DFT results

compound, symmetry, system, experimental value, functional, remark, result
Sc8AsP5Te2, Immm, -, -, SevenNet-l3i5 (machine-learned potential), -, G_VRH 38.97 GPa; isotropic Young's modulus in the Voigt–Reuss–Hill (VRH) scheme 101.2 GPa; Poisson's ratio from the Hill-averaged bulk and shear moduli 0.298; longitudinal wave speed cL in a polycrystal 5.643 km s⁻¹; transverse elastic wave velocity in the polycrystal 3.027 km s⁻¹; θD^el 367.0 K
orthorhombic Ni6Al5Ge, "Cmmm, #65", -, -, PET-OMat-S (machine-learned potential), -, G_VRH 63.21 GPa; isotropic Young's modulus in the Voigt–Reuss–Hill (VRH) scheme 167.2 GPa; Poisson's ratio from the Hill-averaged bulk and shear moduli 0.322; longitudinal wave speed cL in a polycrystal 6.133 km s⁻¹; transverse elastic wave velocity in the polycrystal 3.140 km s⁻¹; θD^el 456.4 K
Sc2PdAg, Fm-3m, -, -, PET-OMat-S (machine-learned potential), -, G_VRH 25.77 GPa; isotropic Young's modulus in the Voigt–Reuss–Hill (VRH) scheme 70.79 GPa; single-crystal elastic constant C11 110.7 GPa; single-crystal elastic constant C12 84.21 GPa; single-crystal elastic constant C44 40.12 GPa; Poisson's ratio from the Hill-averaged bulk and shear moduli 0.373
monoclinic Mg5S3Se2, "Cm, #8", -, -, SevenNet-0 (machine-learned potential), -, G_VRH 19.59 GPa; isotropic Young's modulus in the Voigt–Reuss–Hill (VRH) scheme 52.02 GPa; Poisson's ratio from the Hill-averaged bulk and shear moduli 0.328; longitudinal wave speed cL in a polycrystal 5.491 km s⁻¹; transverse elastic wave velocity in the polycrystal 2.780 km s⁻¹; θD^el 319.0 K
triclinic Cu2HgSnS2Se2, "P1, #1", -, -, PET-OMat-S (machine-learned potential), -, G_VRH 21.29 GPa; isotropic Young's modulus in the Voigt–Reuss–Hill (VRH) scheme 56.62 GPa; maximum phonon frequency at Γ (simulation cell) 300.1 cm-1; relative energy vs. Fmm2 ordering 8.742 meV atom⁻¹; Poisson's ratio from the Hill-averaged bulk and shear moduli 0.330; longitudinal wave speed cL in a polycrystal 3.775 km s⁻¹
orthorhombic lithium cyanide, "Pnma, #62", -, -, PET-OMAD-S (machine-learned potential), -, G_VRH 4.96 GPa; isotropic Young's modulus in the Voigt–Reuss–Hill (VRH) scheme 11.87 GPa; Poisson's ratio from the Hill-averaged bulk and shear moduli 0.196; longitudinal wave speed cL in a polycrystal 3.490 km s⁻¹; transverse elastic wave velocity in the polycrystal 2.146 km s⁻¹; θD^el 274.6 K
trigonal Ni2Au3CuSn6, "P-31m, #162", -, -, MACE-MPA-0 (machine-learned potential), -, G_VRH 29.84 GPa; isotropic Young's modulus in the Voigt–Reuss–Hill (VRH) scheme 79.89 GPa; single-crystal elastic constant C11 114.7 GPa; single-crystal elastic constant C12 68.81 GPa; single-crystal elastic constant C13 55.63 GPa; single-crystal elastic constant C33 155.3 GPa
tetragonal Y2PdMn3Sn4, "P-4m2, #115", -, -, PET-OMat-S (machine-learned potential), -, G_VRH 14.19 GPa; isotropic Young's modulus in the Voigt–Reuss–Hill (VRH) scheme 39.56 GPa; single-crystal elastic constant C11 71.12 GPa; single-crystal elastic constant C12 61.86 GPa; single-crystal elastic constant C13 51.15 GPa; single-crystal elastic constant C33 87.60 GPa
rhombohedral KUF6, "R-3, #148", -, -, HISS, -, G_VRH 5.03 GPa; isotropic Young's modulus in the Voigt–Reuss–Hill (VRH) scheme 12.98 GPa; single-crystal elastic constant C11 26.57 GPa; single-crystal elastic constant C12 13.61 GPa; single-crystal elastic constant C13 2.98 GPa; single-crystal elastic constant C33 12.27 GPa
Ti2Nb2Ge3, R-3m, -, -, MACE-MPA-0 (machine-learned potential), doubtful: it relaxed to a cell whose proportions differ from the given one's by over 8%, G_VRH 29.48 GPa; isotropic Young's modulus in the Voigt–Reuss–Hill (VRH) scheme 81.41 GPa; single-crystal elastic constant C11 137.2 GPa; single-crystal elastic constant C12 86.41 GPa; single-crystal elastic constant C13 114.3 GPa; single-crystal elastic constant C33 137.5 GPa
rhombohedral zinc metasilicate, "R32, #155", -, -, DFT-PBEsol, -, G_VRH 87.34 GPa; isotropic Young's modulus in the Voigt–Reuss–Hill (VRH) scheme 232.7 GPa; single-crystal elastic constant C11 367.1 GPa; single-crystal elastic constant C12 219.3 GPa; single-crystal elastic constant C13 119.2 GPa
NaCl-type tin selenide, -, -, "SnSe (Pnma): Young's modulus 26.4 GPa (ultrasonic pulse echo), transverse speed of sound 1250 m/s (ultrasonic pulse echo), Debye temperature 142 K (300 K, from elastic constants, from measured mean sound velocity, ultrasonic pulse-echo); SnSe (α, Pnma): shear modulus 16 GPa, Poisson's ratio 0.22, longitudinal speed of sound 2717 m/s, or 2.717 km/s", DFT (LDA), -, G_VRH 31.81 GPa; isotropic Young's modulus in the Voigt–Reuss–Hill (VRH) scheme 80.85 GPa; Poisson's ratio from the Hill-averaged bulk and shear moduli 0.271; longitudinal wave speed cL in a polycrystal 4.032 km s⁻¹; transverse elastic wave velocity in the polycrystal 2.261 km s⁻¹; θD^el 251.7 K
ZnIn2SnAs4, I-42m, -, -, PET-OMat-S (machine-learned potential), -, G_VRH 26.27 GPa; isotropic Young's modulus in the Voigt–Reuss–Hill (VRH) scheme 67.09 GPa; single-crystal elastic constant C11 72.31 GPa; single-crystal elastic constant C12 39.12 GPa; single-crystal elastic constant C13 38.78 GPa; single-crystal elastic constant C33 73.38 GPa
CsCl-type uranium arsenide, -, -, -, SevenNet-l3i5 (machine-learned potential), -, G_VRH 27.57 GPa; isotropic Young's modulus in the Voigt–Reuss–Hill (VRH) scheme 75.81 GPa; single-crystal elastic constant C11 123.2 GPa; single-crystal elastic constant C12 89.79 GPa; single-crystal elastic constant C44 38.54 GPa; Poisson's ratio from the Hill-averaged bulk and shear moduli 0.375
tetragonal Yb4P2O, "I4/mmm, #139", -, -, MACE-MPA-0 (machine-learned potential), -, G_VRH 50.52 GPa; isotropic Young's modulus in the Voigt–Reuss–Hill (VRH) scheme 126.5 GPa; single-crystal elastic constant C11 184.6 GPa; single-crystal elastic constant C12 42.16 GPa; single-crystal elastic constant C13 33.50 GPa; single-crystal elastic constant C33 177.7 GPa
orthorhombic Cu2InBSe4, "Aem2, #39", -, -, PET-OMat-S (machine-learned potential), -, G_VRH 26.24 GPa; isotropic Young's modulus in the Voigt–Reuss–Hill (VRH) scheme 69.26 GPa; maximum phonon frequency at Γ (simulation cell) 551.2 cm-1; relative energy vs. I-4 ordering 27.39 meV atom⁻¹; Poisson's ratio from the Hill-averaged bulk and shear moduli 0.320; longitudinal wave speed cL in a polycrystal 4.215 km s⁻¹
Ta5Co4Mo, P4/mmm, -, -, PET-OMat-S (machine-learned potential), -, G_VRH 64.58 GPa; isotropic Young's modulus in the Voigt–Reuss–Hill (VRH) scheme 175.1 GPa; single-crystal elastic constant C11 287.6 GPa; single-crystal elastic constant C12 171.6 GPa; single-crystal elastic constant C13 161.5 GPa; single-crystal elastic constant C33 259.6 GPa
spinel tricobalt tetraselenide, -, -, -, PET-OMat-S (machine-learned potential), -, G_VRH 36.74 GPa; isotropic Young's modulus in the Voigt–Reuss–Hill (VRH) scheme 98.28 GPa; single-crystal elastic constant C11 163.6 GPa; single-crystal elastic constant C12 69.45 GPa; single-crystal elastic constant C44 31.09 GPa; Poisson's ratio from the Hill-averaged bulk and shear moduli 0.338
trigonal FeRuPd2, "P3m1, #156", -, -, SevenNet-l3i5 (machine-learned potential), -, G_VRH 29.27 GPa; isotropic Young's modulus in the Voigt–Reuss–Hill (VRH) scheme 82.97 GPa; single-crystal elastic constant C11 200.3 GPa; single-crystal elastic constant C12 155.0 GPa; single-crystal elastic constant C13 131.0 GPa; single-crystal elastic constant C33 273.9 GPa
trigonal Ga5AlP4Sb2, "P3m1, #156", -, -, PET-OMAD-S (machine-learned potential), -, G_VRH 31.70 GPa; isotropic Young's modulus in the Voigt–Reuss–Hill (VRH) scheme 81.86 GPa; single-crystal elastic constant C11 107.6 GPa; single-crystal elastic constant C12 47.96 GPa; single-crystal elastic constant C13 35.60 GPa; single-crystal elastic constant C33 135.8 GPa
rhombohedral Sc4RhCu2In, "R-3m, #166", -, -, PET-OMat-S (machine-learned potential), -, G_VRH 36.50 GPa; isotropic Young's modulus in the Voigt–Reuss–Hill (VRH) scheme 96.50 GPa; single-crystal elastic constant C11 141.4 GPa; single-crystal elastic constant C12 75.27 GPa; single-crystal elastic constant C13 52.63 GPa; single-crystal elastic constant C33 169.2 GPa
tetragonal MnCo2Ni, "P4/mmm, #123", -, -, PET-OMat-S (machine-learned potential), -, G_VRH 71.96 GPa; isotropic Young's modulus in the Voigt–Reuss–Hill (VRH) scheme 177.7 GPa; single-crystal elastic constant C11 198.9 GPa; single-crystal elastic constant C12 137.7 GPa; single-crystal elastic constant C13 82.21 GPa; single-crystal elastic constant C33 105.1 GPa
orthorhombic Ga2AlAs3, "Cmc21, #36", Cmc21 order with 33% unlike pairs, -, MACE-MPA-0 (machine-learned potential), -, G_VRH 32.76 GPa; isotropic Young's modulus in the Voigt–Reuss–Hill (VRH) scheme 85.31 GPa; Poisson's ratio from the Hill-averaged bulk and shear moduli 0.302; Vickers hardness HV from an empirical formula 4.946 GPa; longitudinal wave speed cL in a polycrystal 5.022 km s⁻¹; transverse elastic wave velocity in the polycrystal 2.674 km s⁻¹
tetragonal YNiO2, "P4/mmm, #123", on the lattice of LaNiO2, -, hybrid DFT (HSE06), doubtful, G_VRH 30.35 GPa; isotropic Young's modulus in the Voigt–Reuss–Hill (VRH) scheme 82.44 GPa; single-crystal elastic constant C11 234.8 GPa; single-crystal elastic constant C12 122.7 GPa; single-crystal elastic constant C13 -4.40 GPa; single-crystal elastic constant C33 205.0 GPa